HSE06 on r²SCAN geometries predicts that the recoil ejection of F from the surface of monolayer MoS$_2$ with F substituting for S at 1.4 per nm² (PKA: F with 3 F–Mo bonds to the surface, depth from topmost atom: 0.27 Å, direction: outward normal, cell: 1.40 nm², temperature: 0 K) (remark: not checked against measurements) has a rigid dissociation energy for loss of neutral F (no atoms relaxed) of 4.11 eV.

HSE06 on r²SCAN geometries gives the recoil ejection of Hf from the surface of rearranged form of bare monoclinic HfO2(001), then modified (O replaced by S: 0.9 per nm²) (kick along the outward normal to the Hf atom, which has 5 Hf-O and 1 Hf-S bonds to the surface and lies 0.88 Å below the highest atom, 1.06 nm² cell at 0 K) (remark: not checked against measurements) a rigid dissociation energy for loss of neutral Hf (no atoms relaxed) of 23.12 eV.

PBEsol on r²SCAN geometries predicts that the recoil ejection of Ge from the surface of initially bare Ge(100), with buckled dimers (p(2×2)), then modified (added O: 0.8 per nm²) (kick along the outward normal to the Ge atom, which has 2 Ge-Ge and 1 Ge-O bonds to the surface and lies 0.07 Å below the highest atom, 1.28 nm² cell at 0 K) (remark: the same calculation in r2SCAN missed its lab check on differences between elements' cohesive energies) has a rigid dissociation energy for loss of neutral Ge (no atoms relaxed) of 5.79 eV.

PBEsol on r²SCAN geometries predicts that the recoil ejection of F from the surface of clean Mo(110) surface after addition of 3.6 F/nm² (0.84 nm² slab at 0 K, outermost F launched along the outward normal, 3 bonds to substrate Mo) (remark: the same calculation in r2SCAN missed its lab check on differences between elements' cohesive energies) has a rigid dissociation energy for loss of neutral F (no atoms relaxed) of 5.70 eV.

DFT-r2SCAN predicts that the recoil ejection of S from the surface of clean Cu(110) surface after addition of 16.7 S/nm² (0.72 nm² slab at 0 K, outermost S launched along the outward normal, 4 bonds to substrate Cu) (remark: this method missed its lab check on differences between elements' cohesive energies) has a rigid dissociation energy for loss of neutral S (no atoms relaxed) of 5.10 eV.

PBEsol on r²SCAN geometries gives the recoil ejection of AlF from the surface of α-Al$_2$O$_3$(0001) (initially bare) modified by replacing O with 2 F, 7.3 nm⁻² (kick away from the surface along its normal, on AlF as a whole, 1 Al-O and 2 Al-F anchoring bonds, Al 0.88 Å below the topmost atom, 1.37 nm² cell, 0 K) (remark: not checked against measurements) a rigid separation energy of neutral AlF from the surface (no atoms relaxed) of 11.38 eV.

DFT-r2SCAN gives the recoil ejection of Si from the surface of amorphous SiO$_2$ (1.4 free OH nm⁻²) (PKA: Si with 4 Si–O bonds to the surface, depth from topmost atom: 1.27 Å, direction: outward normal, cell: 1.45 nm², temperature: 0 K) (remark: not checked against measurements; a learned potential made the glass) a rigid dissociation energy for loss of neutral Si (no atoms relaxed) of 19.47 eV.

r²SCAN+rVV10 on r²SCAN geometries gives the recoil ejection of GeCl from the surface of Si$_{0.5}$Ge$_{0.5}$(100)-(2×1) with one H on each dimer atom, then H replaced by Cl at 6.5 per nm² (GeCl pushed outward along the surface normal as a whole, 2 Ge-Ge and 1 Ge-Si bonds to the substrate, Ge 2.05 Å under the highest atom, 1.22 nm² surface cell, 0 K) (remark: not checked against measurements) a rigid separation energy of neutral GeCl from the surface (no atoms relaxed) of 5.34 eV.